Computed values

At the DFT-PBEsol level, LuN₃W (#11) shows an aggregate shear-wave velocity VS of 2.218 km s⁻¹ and a ΘD (elastic) of 300.5 K.